First-principles data

PBEsol + Landauer transport run on S impurity at the bcc W Σ9 (114)[1-10] symmetric tilt GB, interstitial, 2.35 solute atoms per nm² (remark: the same calculation in r2SCAN missed its lab check on pure metals' clean boundaries; may not be converged) finished: ΔRA relative to the clean boundary = 0.24 fΩ m², area-specific resistance = 1.46 fΩ m², ⟨R⟩, average electron reflection probability = 58.2 %, conductance per area from the Landauer formula = 0.3982 ×10¹⁵ S/m²